Within r2SCAN, HfNiGe$_2$ [Pmn2$_1$] (remark: doubtful: it includes the strain energy of another functional's geometry) is found to have a formation energy of -0.35 eV/atom.
ordered TiTa$_{0.5}$Nb$_{0.5}$O$_4$ [C222] was studied in PBEsol (remark: doubtful: it includes the strain energy of another functional's geometry), where its formation energy equals -3.03 eV/atom.
A sheet of In3AlGa2Se6 was studied in LDA (remark: doubtful: it includes the strain energy of another functional's geometry), where its formation energy equals -0.45 eV/atom.
Within LDA, CsScMoWO$_8$ [P3m1] (remark: doubtful: it includes the strain energy of another functional's geometry) is found to have a formation energy of -2.73 eV/atom.
Within PBEsol, Ga$_2$AlP$_2$As [P3m1] is found to have a formation energy of -0.42 eV/atom.
Within PBE, YAu$_4$In [F-43m] (remark: doubtful: it includes the strain energy of another functional's geometry) is found to have a formation energy of -0.43 eV/atom.
Hf$_3$S$_4$Se$_2$ [C2/m] was studied in r²SCAN+D3(BJ), where its formation energy equals -1.78 eV/atom.
Within vdW-DF-C09, ZrTiO4 [P21] (remark: doubtful: it includes the strain energy of another functional's geometry) is found to have a formation energy of -3.54 eV/atom. In experiments on ZrTiO4 (Pbcn), the formation enthalpy is -2024.1 kJ/mol, or -3.4964 eV/atom (298 K).
Within PET-OMat-S (machine-learned potential), AgCuNiSn [Pmn2$_1$] is found to have a formation energy of 0.00 eV/atom.
Ag3In2BiO6 [C2/m] was studied in r2SCAN (remark: doubtful: it includes the strain energy of another functional's geometry), where its formation energy equals -1.09 eV/atom.
IrRu2Fe6Ni3 [Cmmm] was studied in r2SCAN (remark: doubtful: it includes the strain energy of another functional's geometry), where its formation energy equals 0.07 eV/atom.
Within PBE+D3, monoclinic NaOH [P21/m] (remark: doubtful: it includes the strain energy of another functional's geometry) is found to have a formation energy of -1.45 eV/atom. In the lab, NaOH (Cmcm) shows a formation enthalpy of -425.61 kJ/mol (298.15 K).
CoP2 [P21/c] was studied in PBEsol (remark: doubtful: it includes the strain energy of another functional's geometry), where its formation energy equals -0.66 eV/atom.
ordered Ba$_3$Si$_{0.5}$Ge$_{0.5}$O$_5$ [I-42m] was studied in PBE (remark: doubtful: it includes the strain energy of another functional's geometry), where its formation energy equals -2.66 eV/atom.
Within PBE+D3(BJ), a two-dimensional (2D) nanosheet of ordered BiSbSe$_{1.5}$Te$_{1.5}$ [Cm] (1 layer) is found to have a formation energy of -0.15 eV/atom.
Within SevenNet-0 (machine-learned potential), SnSO$_4$ [Pnma] (remark: doubtful: it includes the strain energy of another functional's geometry) is found to have a formation energy of -1.40 eV/atom. In the lab, it shows a formation enthalpy of -887 kJ/mol (298.15 K).
ordered Cd$_{0.6}$Hg$_{0.4}$Se$_{0.2}$Te$_{0.8}$ [I-4m2] was studied in r2SCAN (remark: doubtful: it includes the strain energy of another functional's geometry), where its formation energy equals -0.44 eV/atom.
Co2GeSi [P21] was studied in PBE (remark: doubtful: it includes the strain energy of another functional's geometry), where its formation energy equals -0.36 eV/atom.
Within PBEsol, BaCa$_2$NSb [P4/mmm] is found to have a formation energy of -1.15 eV/atom.
Within PBE, a two-dimensional (2D) nanosheet of CrCoS$_2$Br$_2$ is found to have a formation energy of -0.61 eV/atom.
Within PBEsol, BPC$_2$ [P222$_1$] is found to have a formation energy of 0.18 eV/atom.
A two-dimensional (2D) nanosheet of romarchite (SnO) (1 layer) was studied in MACE-MPA-0 (machine-learned potential) (remark: doubtful: it includes the strain energy of another functional's geometry), where its formation energy equals -1.35 eV/atom.
Within RPBE, ordered Hf$_{0.2}$Zr$_{0.6}$Ti$_{0.2}$N [Imm2] is found to have a formation energy of -1.74 eV/atom.
Within PBE+D3(BJ), Nb$_3$MoS$_3$Se$_2$Te$_3$ [Pm] is found to have a formation energy of -0.76 eV/atom.
Within r2SCAN, AlInB10As12 [Cm] (remark: doubtful: it includes the strain energy of another functional's geometry) is found to have a formation energy of 0.02 eV/atom.
InBP$_2$ [P3m1] was studied in PBEsol, where its formation energy equals 0.15 eV/atom.
Within PBE, ScIn2AlN4 [Cm] (remark: doubtful: it includes the strain energy of another functional's geometry) is found to have a formation energy of -0.65 eV/atom.
WMo$_2$Re$_2$S$_{10}$ [Cm] was studied in PBE (remark: doubtful: it includes the strain energy of another functional's geometry), where its formation energy equals -0.70 eV/atom.
Sb4SeTe5 [C2/m] was studied in PBE+D3(BJ), where its formation energy equals -0.15 eV/atom.
TiGeSi$_2$N$_4$O$_2$ [P1] was studied in r2SCAN (remark: doubtful: it includes the strain energy of another functional's geometry), where its formation energy equals -1.50 eV/atom.
Within LDA, Cs$_2$TiBrI$_2$Cl$_3$ [Cm] is found to have a formation energy of -1.84 eV/atom.
ordered Hf$_{0.5}$Ti$_{0.5}$SSe [Pm] was studied in PBE (remark: doubtful: it includes the strain energy of another functional's geometry), where its formation energy equals -1.30 eV/atom.